{"compound": "tetragonal (P42/nmc) ZrO2 with Ca on 3.12% of the cation sites and Ta on 6.25% of the cation sites", "system": "stress-free, one quasi-random Zr29Ta2CaO64 cell", "method": "r2SCAN+rVV10", "mean Born effective charge of Ta [e]": 6.19, "mean Born effective charge of Zr [e]": 5.46, "mean Born effective charge of Ca [e]": 2.52, "mean Born effective charge of O [e]": -2.71}
{"compound": "tetragonal (P42/nmc) ZrO2 with Ta on 12.5% of the cation sites and compensating vacancies on 3.12% of the cation sites", "system": "stress-free, one quasi-random Zr27Ta4O64 cell", "method": "r2SCAN+rVV10", "remark": "the tetragonal cell is distorted, and is tetragonal only on average", "mean Born effective charge of Ta [e]": 6.37, "mean Born effective charge of Zr [e]": 5.46, "mean Born effective charge of O [e]": -2.70}
{"compound": "P21/c ZrO2 with 3.12% of the cations replaced by Mg and 6.25% by Ta", "system": "σ = 0, single SQS configuration, Zr29Ta2MgO64", "method": "r2SCAN+rVV10", "mean Born effective charge of Ta [e]": 6.30, "mean Born effective charge of Zr [e]": 5.30, "mean Born effective charge of Mg [e]": 2.41, "mean Born effective charge of O [e]": -2.64}